{"formula": "CCHCH2CO(ads) → CCHCHCO(ads) + H(ads) on the Ru(0001) surface", "xc": "harmonic transition-state theory on rev-vdW-DF2", "remark": "this method missed its lab check on barriers", "log10 of the forward rate constant in s⁻¹ (200 °C)": 10.9, "log10 of the forward rate constant in s⁻¹ (300 °C)": 11.2, "log10 of the forward rate constant in s⁻¹ (400 °C)": 11.5, "log10 of the backward rate constant in s⁻¹ (300 °C, per site at unit coverages)": 6.5}
{"formula": "the reaction cyclo[CCCHCHCH]* → CCHCHCHC* on Mo(110)", "xc": "harmonic transition-state theory on optB88-vdW//rev-vdW-DF2", "remark": "the same calculation in rev-vdW-DF2 missed its lab check on barriers", "log10 of the forward rate constant in s⁻¹ (200 °C)": 4.9, "log10 of the forward rate constant in s⁻¹ (300 °C)": 6.3, "log10 of the forward rate constant in s⁻¹ (400 °C)": 7.4, "log10 of the backward rate constant in s⁻¹ (300 °C)": 1.5}
{"formula": "the reaction Ir(CH2CHCH2)(CO)3* + H* → Ir(CO)3* + CH3CHCH2* on Ir(111)", "xc": "harmonic transition-state theory on r²SCAN+rVV10//rev-vdW-DF2", "remark": "the same calculation in rev-vdW-DF2 missed its lab check on barriers; a bond is so stretched that an adsorbate may be little more than its pieces; a ligand is bound by another atom than usual; the saddle is only one stage's, and another may be higher; a lower path, on which other bonds change too, may exist; the barrier may be far too high, as the path may not begin at the reactant's lowest pose; DFT didn't follow the whole path", "log10 of the forward rate constant in s⁻¹ (200 °C, per site at unit coverages)": -7.1, "log10 of the forward rate constant in s⁻¹ (300 °C, per site at unit coverages)": -3.2, "log10 of the forward rate constant in s⁻¹ (400 °C, per site at unit coverages)": -0.4}
{"formula": "reaction Ni(CH3C(O)CC(CH3)O)(acac)* → Ni(acac)* + CH3C(O)CC(CH3)O* on Al/Ni-terminated NiAl(110)", "case": "acac: acetylacetonate", "xc": "harmonic transition-state theory on r²SCAN+rVV10//rev-vdW-DF2", "remark": "the same calculation in rev-vdW-DF2 missed its lab check on barriers; no saddle was found on the path", "log10 of the forward rate constant in s⁻¹ (200 °C)": 10.4, "log10 of the forward rate constant in s⁻¹ (300 °C)": 11.0, "log10 of the forward rate constant in s⁻¹ (400 °C)": 11.4, "log10 of the backward rate constant in s⁻¹ (300 °C, per site at unit coverages)": 11.0}
{"formula": "F–P bond cleavage in adsorbed PF, leaving F* and P*, on NiSi(111) with mixed Ni/Si termination", "xc": "harmonic transition-state theory on RPBE//rev-vdW-DF2", "log10 of the forward rate constant in s⁻¹ (200 °C)": 7.2, "log10 of the forward rate constant in s⁻¹ (300 °C)": 8.1, "log10 of the forward rate constant in s⁻¹ (400 °C)": 8.7, "log10 of the backward rate constant in s⁻¹ (300 °C, per site at unit coverages)": -6.5}
{"formula": "surface reaction NH(ads) → H(ads) + N(ads) on Co(0001)", "xc": "harmonic transition-state theory on rev-vdW-DF2", "remark": "this method missed its lab check on barriers", "log10 of the forward rate constant in s⁻¹ (200 °C)": 2.1, "log10 of the forward rate constant in s⁻¹ (300 °C)": 4.1, "log10 of the forward rate constant in s⁻¹ (400 °C)": 5.5, "log10 of the backward rate constant in s⁻¹ (300 °C, per site at unit coverages)": 3.8}
{"formula": "elementary step Al(N(CH3)2)3Br* → Al(N(CH3)2)3* + Br* over the Al-terminated (110) surface of γ-TiAl", "xc": "harmonic transition-state theory on rev-vdW-DF2", "remark": "this method missed its lab check on barriers", "log10 of the forward rate constant in s⁻¹ (200 °C)": 4.3, "log10 of the forward rate constant in s⁻¹ (300 °C)": 6.0, "log10 of the forward rate constant in s⁻¹ (400 °C)": 7.1, "log10 of the backward rate constant in s⁻¹ (300 °C, per site at unit coverages)": 4.2}
{"formula": "elementary step SiH2I* + * → SiH2* + I* on tetragonal MoSi2(112) with Si termination", "xc": "harmonic transition-state theory on RPBE//rev-vdW-DF2", "log10 of the forward rate constant in s⁻¹ (200 °C)": 8.1, "log10 of the forward rate constant in s⁻¹ (300 °C)": 8.8, "log10 of the forward rate constant in s⁻¹ (400 °C)": 9.3, "log10 of the backward rate constant in s⁻¹ (300 °C, per site at unit coverages)": 5.4}